Calculated properties

molybdenum aluminum silicide (MoAlSi) (space group Fdd2, No. 43)
functional: r²SCAN
formation energy: -0.39 eV/atom